At the r²SCAN+rVV10 level, a neutral Bi atom on Si's site in clean Si(001)-2×1 at an in-plane strain of −3.0% (2.22 nm² simulation cell) (remark: this method missed its lab check; may include the trapping of the dopant's carrier) shows a layer-9-to-top-layer segregation energy, negative values favour segregation of -2.51 eV, a ΔE_seg (L9 → L2), <0 favourable of -0.78 eV, a third-layer segregation energy between the dimer rows, referenced to the ninth layer, negative if favourable of -0.47 eV, a third-layer segregation energy under a dimer row, referenced to the ninth layer, negative if favourable of -0.36 eV, a segregation energy from layer 9 to layer 4 (between dimer rows), negative if favorable of -0.42 eV and an energy of the atom in the fourth layer under a dimer row relative to the ninth layer of -0.25 eV.
According to r²SCAN+rVV10, a neutral Al atom on C's site in clean diamond(001)-2×1 (1.01 nm² cell) (remark: this method missed its lab check; its electronic state is in doubt) has a layer-9-to-top-layer segregation energy, negative values favour segregation of -6.39 eV, a third-layer segregation energy between the dimer rows, referenced to the ninth layer, negative if favourable of -2.76 eV and a segregation energy from the ninth to the sixth atomic layer, negative if favourable of -0.19 eV.